Computed values

crystal & symmetry & system & functional & largest spin moment on one atom [μB] \\
\hline
Co$_2$CrGaO$_6$ & R3, no. 146 & (0001) biaxial strain, ε = -0.8% & WC & 2.439 \\